[PET-OMAD-S (machine-learned potential)] MgAg2SnS4 (P-42m): ΔE_f = -0.54 eV atom⁻¹
[DFT-PBEsol] strontium niobium sulfide Sr2Nb2S7 (Cmc2_1): ρ = 3.881 g/cc, mean nearest-neighbour (NN) spacing = 2.451 Å, unit-cell edge length a = 4.828 Å, lattice constant b = 30.81 Å, lattice constant c = 6.735 Å, average first-shell bond length around the S site = 2.422 Å